Calculated properties

Compound; Case; Functional; Remark; Result
As-terminated In0.5Ga0.5As(001)/Al2O3 heterostructure; "added F atom (bonded to 1 Al at 1.70 Å; 0.9 Å into the amorphous Al2O3 from the interface) at an As dangling bond (backed by one As, one Ga and one In) with added F (charge -2; at the interface) in a stack"; HSE06 ΔSCF; "atoms' shifts narrowly missed their lab check; one small model of the interface; the alloy is an ordered stand-in; the passivant doesn't stay bonded at the defect; the defect has rebonded away from its first site"; F 1s line position on the binding-energy scale (In0.5Ga0.5As VBM at zero, calibrated to one measured line) 682.99 eV
clean amorphous Al2O3 surface; "F atom (bonded to W; one of 4 alike) of intact adsorbed WF6, 0.90 nm⁻² coverage"; PBEsol ΔSCF on r2SCAN+rVV10 geometries; "its lab check passed, but had no case like this; one small patch, and a learned potential made the glass; partly dissociated, with a bond stretched by over 18%; at best metastable, as a reacted form is lower; less sure, as electrons probably drifted into a level that the hole pulls down"; binding energy Eb of the fluorine 1s level with respect to the vacuum level of the surface without adsorbates (calibrated to one measured line) 691.64 eV
bare wurtzite ZnO(10-10); "F atom (in F4W; bonded to W, and to Zn of the surface) of the adsorbed product of the step WF5* → WF4* + F* (earlier: WF6 dissociates at its bond to F), coverage 0.75 per nm²"; r2SCAN ΔSCF on r2SCAN+rVV10 geometries; "its lab check passed, but had no case like this; the product may have lower forms; less sure, as electrons probably drifted into a level that the hole pulls down"; binding energy Eb of the fluorine 1s level with respect to the vacuum level of the surface without adsorbates (calibrated to one measured line) 690.23 eV
AlN(0001) with 3/4 ML of F (1 ML = one per top-layer Al atom); "surface F atom (bonded to Al; 0.1 Å below the adsorbate-free surface's top heavy atom; one of 4 alike) beside intact adsorbed TiCl4, 1.00 nm⁻² coverage"; HSE06 ΔSCF on r2SCAN+rVV10 geometries; "its lab check passed, but had no case like this; the slab has an unscreened polarization field; the slab's own field lowers the top's lines by roughly 0.55 eV against the substrate's; a bond of the surface opens"; binding energy Eb of the fluorine 1s level with respect to the vacuum level of the surface without adsorbates (calibrated to one measured line) 689.95 eV
amorphous HfO2 with 6.7 F per nm²; "surface F atom (bonded to 2 Hf; 1.6 Å below the adsorbate-free surface's top heavy atom) beside reacted F2 (split into 2 × F (on Hf)), coverage 0.84 per nm²"; r2SCAN ΔSCF on r2SCAN+rVV10 geometries; "its lab check passed, but had no case like this; one small patch, and a learned potential made the glass; the surface is metastable, as it has a lower form; other products may be lower"; binding energy Eb of the fluorine 1s level with respect to the vacuum level of the surface without adsorbates (calibrated to one measured line) 690.70 eV
GaAs(110) (clean surface); "F atom (bonded to C; F-C 1.37 Å; one of 4 alike) of intact adsorbed hexafluorobutadiene, 0.74 nm⁻² coverage"; HSE06 ΔSCF on r2SCAN+rVV10 geometries; its lab check passed, but had no case like this; binding energy Eb of the fluorine 1s level with respect to the vacuum level of the surface without adsorbates (calibrated to one measured line) 691.62 eV
HfO2/SiO2 on Si0.75Ge0.25(001) strained to Si; "added F atom (bonded to 1 Si at 1.63 Å; 0.4 Å into the Si0.75Ge0.25 from the Si0.75Ge0.25/SiO2 interface at the channel's upper face) at an O vacancy with added 2 F (charge 0; 0.2 Å into the Si0.75Ge0.25 from the Si0.75Ge0.25/SiO2 interface at the channel's upper face) in a stack"; PBEsol ΔSCF on HSE06 geometries; "atoms' shifts narrowly missed their lab check; one small model of the interface; the alloy is an ordered stand-in"; F 1s line position on the binding-energy scale (Si0.75Ge0.25 VBM at zero, calibrated to one measured line) 685.80 eV
bare Si0.5Ge0.5(100), with buckled dimers (p(2×2)); "F atom (bonded to Si of the surface; F-surface Si 1.61 Å) of reacted ClF3 (split into Cl (on Ge) and 3 × F (on Si)), coverage 0.82 per nm²"; PBEsol ΔSCF on r2SCAN+rVV10 geometries; "one random arrangement of the alloy; other products may be lower"; binding energy Eb of the fluorine 1s level with respect to the vacuum level of the surface without adsorbates (calibrated to one measured line) 689.83 eV
SiO2/Al0.25Ga0.75N (polar faces); "added F atom (bonded to 2 Ga at 1.99 to 2.16 Å with an angle of 90°; 0.5 Å into the amorphous SiO2 from the interface at the metal face (0001) of Al0.25Ga0.75N) at a Ga dangling bond (backed by three N) with added F (charge 0; 0.2 Å into the Al0.25Ga0.75N from the interface at the metal face (0001) of Al0.25Ga0.75N) in a stack"; PBEsol ΔSCF on HSE06 geometries; "atoms' shifts narrowly missed their lab check; one small model of the interface"; F 1s line position on the binding-energy scale (Al0.25Ga0.75N VBM at zero, calibrated to one measured line) 683.03 eV
Al2O3/GaN(0001); "added F atom (bonded to 2 Ga at 1.90 to 1.95 Å with an angle of 142°; 0.4 Å into the GaN from the interface at the Ga face (0001) of GaN) at an N vacancy with added F (charge 0; 0.4 Å into the GaN from the interface at the Ga face (0001) of GaN) in a stack"; r2SCAN ΔSCF on HSE06 geometries; "atoms' shifts narrowly missed their lab check; one small model of the interface; the glass has partly ordered"; F 1s line position on the binding-energy scale (GaN VBM at zero, calibrated to one measured line) 684.25 eV
Hf0.5Zr0.5O2 (orthorhombic) between TiN(111) contacts; "added F atom (bonded to 2 Ti at 2.16 to 2.23 Å and 2 Hf at 2.35 to 2.37 Å; 1.4 Å outside the electrode's outer plane that the polarization points away from) at F on O's site (1.4 Å outside the electrode's outer plane that the polarization points away from) in a stack"; LAK ΔSCF on r2SCAN geometries; "atoms' shifts narrowly missed their lab check; one small model of the interface; atoms move off their sites; the stack's own moments are left out; the oxide's binding energies are probably too high"; F 1s core-electron binding energy (CEBE) from the Fermi level, with one-line calibration to experiment 686.37 eV
clean Cu(100); "F atom (in F3S, which has no bond to the surface; bonded to S; one of 3 alike) of reacted SF6 (split into F3S (with no bond to the surface) and 3 × F (on Cu)), 0.99 nm⁻² coverage"; PBEsol ΔSCF on r2SCAN+rVV10 geometries; "its lab check passed, but had no case like this; other products may be lower; a charge-transfer final state, so the main line may lie higher"; EB(F 1s) (EF = 0, calibrated to one experimental line) 687.27 eV